* hexagonal Zr$_6$RuGa$_2$ [P$\bar{6}$2m]: DFT (PBEsol) (remark: without LO-TO splitting) highest zone-center phonon 215 cm-1
* rhombohedral NaBrF$_6$ [R$\bar{3}$m]: DFT (LDA) (remark: without LO-TO splitting) highest zone-center phonon 581 cm-1